Computed values

With optB88-vdW//rev-vdW-DF2, we obtain for the reaction CH2CHCHCHO* → CH2CHCHCO* + H* on Ru(0001) (remark: the same calculation in rev-vdW-DF2 missed its lab check) a forward barrier Ea,fwd, referenced to the adsorbed reactant of 0.29 eV.
Calculations on thermal ALD of MoSi2 on the Si-terminated (112) face of MoSi2 in its tetragonal structure (MoCl4 pulse then SiH3N(CH3)2 pulse) (doses: 10 Pa for 2 s then 100 Pa for 10 s, with 5 s purges) with a mean-field microkinetic model on r2SCAN+rVV10//rev-vdW-DF2 (worse than guessing on published processes) (remark: this model missed its lab check; some by-products' volatility is assumed; saturation is unsure, as dense layers rebuild the surface; no growth of MoSi2; that may be false, as this functional puts deposition too far uphill) yield a net Mo growth per cycle at 100 °C of 0.00 atoms/nm² and a net Si growth per cycle at 100 °C of 0.00 atoms/nm².
With rev-vdW-DF2, we obtain for Al(N(CH3)2)(CH3) adsorbed on W(110) a net Bader charge of the adsorbate of 0.24 e, a ΔΦ_ads at an area of 1.14 nm² per adsorbate of -0.63 eV and a highest adsorbate normal-mode frequency (harmonic approximation) of 3026 cm⁻¹.
With rev-vdW-DF2 on r2SCAN+rVV10 geometries, we obtain for one In atom on free-standing monolayer 1H-MoSe2 with one Se vacancy in the upper face (remark: not checked against measurements) a penetration barrier from above, relative to the landing site of 5.50 eV and a through-layer migration barrier for an atom landing on the lower face, relative to its landing site of 4.81 eV.
With PBE0-D3(BJ) on r2SCAN+rVV10 geometries, we obtain for one Xe atom in SiO2 glass with six Si atoms per OH group (represented by Si36O75H6) (at one cell's bottleneck, in a ring of 10 Si and 10 O atoms, centred 2.01 Å from the nearest atom of the undisturbed glass, closest contact Xe to O 2.88 Å) (remark: not checked against measurements; the glass is a bond-switching model) an activation energy for permeation, from the gas phase to the top of the easiest path through the glass of 1.91 eV and an Ea for diffusion (highest transition state on the easiest route through the glass vs. the most stable site) of 2.36 eV.
Calculations on the 180° domain wall on (10-10) in wurtzite Al0.833Ca0.083Si0.083N (the zigzag inversion boundary IDB*, one random arrangement of 216 sites) with r2SCAN+rVV10 (remark: not checked against measurements) yield a domain wall energy density of 244 mJ/m² and an average activation energy per unit wall area for moving a flat domain wall by one step of 545 mJ/m².
With ωB97M-V//ωB97X-D3(BJ), we obtain for the gas-phase dissociation Mo(MeCp)(NO) → Mo(MeCp) + NO (remark: not checked against measurements; a ground state's spin is unsure) a ΔE_diss(0 K) of 3.22 eV.
Calculations on polar orthorhombic (Pca21) HfO2 with In on 12.5% of the cation sites and Nb on 12.5% of the cation sites (stress-free, one quasi-random Hf24In4Nb4O64 cell, single domain, axis 1 the long one and 3 along the polarization as counted from fluorite) with HSE06 hybrid DFT (remark: not checked against measurements) yield a piezoelectric coefficient e33 of -1.71 C/m², a piezoelectric coefficient e31 of -3.25 C/m², a piezoelectric coefficient e32 of -1.83 C/m², a piezoelectric coefficient e15 of -0.55 C/m² and a piezoelectric coefficient e24 of 0.53 C/m².
Calculations on Si on P's site in zinc-blende InP [F-43m] (net spin 1 μB at charge 0 and 0 μB at charge -1) with DD-r2SCAN (remark: such values missed their lab check) yield a vertical emission energy for radiative capture of an electron by the defect in charge state 0 of 1.11 eV and a vertical valence-band-to-defect transition energy, initial charge 0 of 0.37 eV.
With r2SCAN meta-GGA, we obtain for an extra Ca atom in amorphous sp²-bonded BN (Fermi level at mid-gap) (remark: not checked against measurements; the glass is a bond-switching model; no lower charge was tried; the guest binds to a flaw of the glass in some cells) a thermodynamically stable charge state of 0.00 e.
With LAK on r2SCAN geometries, we obtain for an O atom (bonded to 4 In; 3.00 Å from the defect) at an O vacancy holding one H (charge +1; as H on metal; the missing O was bonded to 3 In; nearest metals In at 2.1 Å, In at 2.2 Å, In at 2.3 Å, In at 3.5 Å and In at 3.8 Å) in amorphous indium gallium zinc oxide with an atomic ratio of In:Ga:Zn = 10:1:1 (remark: such values missed their lab check; a learned potential made the glass) an electric quadrupole coupling constant C_Q of the O-17 nucleus of 1.72 MHz.
Calculations on an O atom (bonded to 1 In and 2 Ga at 1.83 to 2.23 Å) in amorphous InGaZnO4 of low density (5.53 g/cm³) (defect-free, quenched sample 8) with r2SCAN meta-GGA (remark: such values missed their lab check; a learned potential made the glass) yield an electric quadrupole coupling constant C_Q of the O-17 nucleus of 5.66 MHz and an asymmetry parameter η of the electric field gradient tensor of 0.43.
With ωB97M(2)//ωB97M-V, we obtain for the gas-phase reaction Se(OiPr)2 + NH3 → Se(NH2)(OiPr) + iPrOH (remark: not checked against measurements; the barrier from the reactants' complex may be much higher) a HTS − ΣH(separated reactants) at 298 K, one step of 144.1 kJ/mol.
With RPBE//rev-vdW-DF2, we obtain for the reaction Rh(acac)(cod)* → Rh(CH3C(O)CHC(CH2)O)(cod)* + H* on Rh(111) precovered with 3.8 NH per nm² (1.57 nm² cell, acac: acetylacetonate, cod: 1,5-cyclooctadiene) (remark: the barrier may be too high, as the path starts above the reactants' lowest state; any barrier to entering the layer is left out) a transition-state energy relative to the gas-phase reactant of 2.27 eV.
Calculations on an isolated pair of neutral Br and Tl atoms (lowest electronic state found, spin-unrestricted) with scalar-relativistic r2SCAN yield an expectation value of the total spin-squared operator S² at r = 0.35 Å of 0.00, an expectation value of the total spin-squared operator S² at r = 0.4 Å of 6.01, an expectation value of the total spin-squared operator S² at r = 0.45 Å of 1.02, an expectation value of the total spin-squared operator S² at r = 0.5 Å of 1.01, an expectation value of the total spin-squared operator S² at r = 0.6 Å of 2.05 and an expectation value of the total spin-squared operator S² at r = 0.7 Å of 2.01.
Calculations on lone silver adatom on suspended monolayer 1H-MoSe2 with one Mo and three of its coordinating Se atoms missing, cut from the upper surface (where it lands from above, in a periodic sheet of 77 atoms) with HSE06+rVV10 on r2SCAN+rVV10 geometries yield a highest occupied molecular orbital (HOMO) energy with respect to the vacuum on the atom's side of the sheet of -5.52 eV and an E_LUMO vs. vacuum level on the side with the atom of -4.51 eV.
Calculations on SiF3CH3 adsorbed on Ir(111) with optB88-vdW//rev-vdW-DF2 (remark: the same calculation in rev-vdW-DF2 missed its lab check) yield a ΔE_ads (negative for stable adsorption) of -0.39 eV and an E_f (vs. CH4(g), SiH4(g), HF(g), H2(g)) of -4.41 eV.
With HSE06 hybrid DFT, we obtain for S-decorated O vacancy near the interface of amorphous Al2O3 on amorphous InGaZnO4 (0.7 Å into the amorphous InGaZnO4 from interface 2) (remark: one site in one model; one charge is only metastable; the glass itself may hold the carrier; includes a wider rearrangement of the stack; an unsure charge correction; this method missed its lab check) a thermodynamic transition level ε(+4/+3) relative to the valence band maximum of amorphous InGaZnO4 of 3.39 eV.
With HSE06 on r2SCAN+rVV10 geometries, we obtain for Mg/Ti co-substituted wurtzite AlN with cation-site fractions of 12.5% Mg and 12.5% Ti (stress-free, one quasi-random Al36Mg6Ti6N48 cell) (remark: this method missed its lab check) a theoretical VBM–CBM gap (counting any defect levels) of 2.62 eV.
Calculations on a free-standing (011) slab of polar orthorhombic (Pca21) Hf0.5Zr0.5O2 with 8 cation layers (polar axis c, Hf and Zr in alternate planes, with 1 × (O²⁻ added on the positive face and O²⁻ taken off on the negative face) per 37 Å² cell) with one-shot HSE06 on r2SCAN+rVV10 orbitals and geometries (remark: not checked against measurements) yield a parent-crystal ΔE vs. bulk monoclinic (P21/c) of 66.1 meV per cation.
With scalar-relativistic CCSD(T), we obtain for an isolated neutral I–Xe atom pair (lowest electronic state found, relative to the separate atoms) (remark: not checked against measurements) a pair interaction energy at an interatomic distance of 2.4 Å of 3.240 eV, a pair interaction energy at an interatomic distance of 2.6 Å of 1.605 eV, a pair interaction energy at an interatomic distance of 2.8 Å of 0.765 eV, a pair interaction energy at an interatomic distance of 3 Å of 0.344 eV, a pair interaction energy at an interatomic distance of 3.25 Å of 0.106 eV and a pair interaction energy at an interatomic distance of 3.5 Å of 0.013 eV.
With optB88-vdW//rev-vdW-DF2, we obtain for the reaction Ru(dmbd)(CO)3(g) + 3 [Al(N(CH3)2)3]2(g) → RuAl6(s) + dmbd(g) + 9 HN(CH3)2(g) + 9 CH3NCH2(g) + 3 CO(g) (dmbd: 2,3-dimethylbutadiene) (remark: this method missed its lab check, putting depositions too far uphill) a ΔEel for the reaction of 23.12 eV, a reaction Gibbs energy at 200 °C with all gaseous species at partial pressures of 1 bar of 7.46 eV, a reaction Gibbs energy at 300 °C with all gaseous species at partial pressures of 1 bar of 4.46 eV and a reaction Gibbs energy at 400 °C with all gaseous species at partial pressures of 1 bar of 1.49 eV.
Calculations on the reaction O-Hf(NEtMe)3* → O-Hf(NEtMe)(NMeCHMe)* + HNEtMe (hydrogen transfer between ligands; following O-H* + Hf(NEtMe)4 → O-Hf(NEtMe)3* + HNEtMe; the grafted Hf is bonded to two O of the surface) on hydroxylated monoclinic HfO2(-111) with 2.3 terminal and 2.3 bridging OH/nm² (1.31 nm² cell) with HSE06-D3(BJ)//r2SCAN+rVV10 (remark: not checked against measurements) yield an E_rxn to fully separated products of 2.29 eV, a ΔE_rxn (separated products, best site found) of 2.17 eV, a reaction energy, final state = products on the surface before desorption of 1.06 eV and a desorption energy of the gas-phase product of 1.23 eV.
Calculations on HfO2:(Al,Nb) in the polar Pca2₁ phase, on 12.5% and 12.5% of cation sites respectively (stress-free, one quasi-random Hf24Al4Nb4O64 cell, uniform polarization reversal with oxygen crossing the cation planes, through Pbcm) with DFT (PBEsol) (remark: not checked against measurements) yield a barrier height for polarization switching of 151.7 meV per formula unit, a ΔE(reversed − initial), same dopant site occupancy of 5.1 meV per formula unit and a half of the polarisation reversal 2P_s along the c-axis of 81.3 μC/cm².
Calculations on a surface Zr atom (bonded to 7 O; 1.4 Å below the adsorbate-free surface's top heavy atom) beside reacted ClF3 (split into ClF (on O and Zr) and 2 × F (on Zr)) on clean m-ZrO2(-111) (coverage 0.75 per nm²) with HSE06 ΔSCF on r2SCAN+rVV10 geometries (remark: its lab check passed, but had no case like this; its calibration, in a metal, may not carry over; other products may be lower; less sure for a transition metal in a compound) yield a binding energy Eb of the zirconium 3d5/2 level with respect to the vacuum level of the surface without adsorbates (calibrated to one measured line) of 186.84 eV.
Calculations on the gas-phase dissociation SnMe2Et⁺ → SnMeEt⁺ + CH3 with ωB97M-V//ωB97X-D3(BJ) (remark: not checked against measurements) yield an energy change on dissociation at 0 K of 2.95 eV.
With ωB97M-V//PBE0-D3(BJ), we obtain for the gas-phase reaction TiCp(OMe)3 + H2 → TiCpH(OMe)2 + MeOH (remark: not checked against measurements) a HTS − ΣH(separated reactants) at 298 K, one step of 145.2 kJ/mol, a single-step activation free energy from separated reactants at 298 K and 1 bar of 185 kJ/mol, a single-step activation free energy from separated reactants at 500 K and 1 bar of 211 kJ/mol and a single-step activation free energy from separated reactants at 700 K and 1 bar of 238 kJ/mol.
Calculations on interstitial H near the interface of Si3N4 on Si(001) (1.5 Å into the amorphous Si3N4 from interface 1, bonded to 1 N at charge +1, bonded to 1 Si at charge -1) with HSE06 hybrid DFT (remark: one site in one model) yield a net spin moment of the cell at charge -1 of 0.00 μ_B, a d(H–Si), shortest bond of the H atom, q = -1 of 1.5 angstrom and a net atomic charge on the H atom from IAO population analysis, charge state -1 of -0.24 e.
Calculations on the conversion of BO* to B* + O* on a δ-Ni2Si(100) slab terminated by its Ni layer (bulk axes b < a < c) with harmonic transition-state theory on r2SCAN+rVV10//rev-vdW-DF2 (remark: the same calculation in rev-vdW-DF2 missed its lab check on barriers) yield a log10 kf(200 °C) in s⁻¹ of -9.0, a log10 kf(300 °C) in s⁻¹ of -5.3, a log10 kf(400 °C) in s⁻¹ of -2.7 and a log10 of the reverse rate constant in s⁻¹ at 300 °C, per site at unit coverages of 7.3.
With PBEsol (partly with r2SCAN force constants) + T-matrix and Boltzmann transport, we obtain for Ca on Al's site in wurtzite AlN [P63mc] (charge -1, no free-carrier scattering, 1e20 defects/cm³) (remark: the same calculation in r2SCAN missed its lab check on dopants that give free carriers; the defect's scattering is probably a little low) a κL (⊥ c, 300 K) of 151 W/m-K and a lattice thermal conductivity along the c axis at 300 K of 143 W/m-K.
With rev-vdW-DF2, we obtain for the band of the Si-H stretch of SiH bonded to three Si (one mode per cell) at the reacting site after the step N-H* + SiMe3(NMe2) → N-SiMe3* + HNMe2 on Si(100)-(2×1), with one NH2 and one H on each dimer, and every NH2 on the same side of the row (1.2 nm² cell) (remark: not checked against measurements; the product may have lower forms) an IR band intensity per simulation cell (electric field along the surface normal) of 16 km/mol.
Calculations on the homogeneous gas reaction in which MoOF4 and SiH2Cl2 swap ligands to yield MoOClF3 and SiH2ClF with r2SCAN-D4//ωB97X-D3(BJ) (remark: not checked against measurements) yield an enthalpy of reaction at 298 K of -24.6 kJ/mol.